Simulation summary

r2SCAN on HSE06 geometries run on 4H-silicon carbide (P6_3mc), arsenic–silicon defect pair (AsSi–SiC), 4H polytype, charge 0, spin 1/2, on the hexagonal site of C and the quasi-cubic site of Si, about Cs symmetry, nucleus: Si with 4 C at 1.86 to 1.89 Å, 2.81 Å from the atom with the most spin, mean of 2 alike (remark: this charge is never the stable one; the isotropic part lacks core polarization) finished: isotropic hyperfine constant a(²⁹Si) = -16.0 MHz, axial component b of the ²⁹Si hyperfine tensor (A∥ = a + 2b) = -0.47 MHz
PBEsol on HSE06 geometries run on silicon, rhodium interstitial defect (Rh_i), charge +1, spin 1, about Td symmetry, nucleus: Si with 4 Si at 2.33 to 2.35 Å, 4.82 Å from the atom with the most spin, mean of 4 alike (remark: not a gapped ground state in this method; the isotropic part lacks core polarization) finished: isotropic hyperfine constant a(²⁹Si) = 1.72 MHz, axial component b of the ²⁹Si hyperfine tensor (A∥ = a + 2b) = 0.06 MHz